Simulation summary

crystal & system & method & remark & ⁶⁷Zn quadrupole coupling C_Q (eQV_zz/h) [MHz] \\
\hline
low-density a-InGaZnO$_{4}$ (ρ = 5.53 g/cm³) & Zn atom (bonded to 5 O at 1.99 to 2.37 Å), non-defective cell, melt-quench realization 8 & r2SCAN with semicore states & such values missed their lab check; a learned potential made the glass; the sign means little, as η is near 1 & -15.6 \\